Computed values

surface reaction Si3H8* → SiH3SiH2SiH2* + H* over IrSi(011), Si-terminated, axes b < a < c, with a preadsorbed Cl density of 8.9 per nm², cell cross-section 1.57 nm^2 by harmonic transition-state theory on r²SCAN+rVV10//rev-vdW-DF2 (remark: the same calculation in rev-vdW-DF2 missed its lab check on clean surfaces' barriers; the saddle has no imaginary mode on a rigid slab; DFT didn't follow the whole path) → log10 of the forward rate constant in s⁻¹ (200 °C) 7.6, log10 of the forward rate constant in s⁻¹ (300 °C) 8.1, log10 of the forward rate constant in s⁻¹ (400 °C) 8.4, log10 of the backward rate constant in s⁻¹ (300 °C, per site at unit coverages) -4.6
gas-phase abstraction MoH2Cp2 + F → MoHCp2 + HF by ωB97X-D3(BJ) → Mo-H distance (reacting bond in the first reactant) 1.67 Å, Mo-H Mayer bond order (reacting bond in the first reactant) 0.84, Hirshfeld charge on the Mo in the first reactant 0.35 e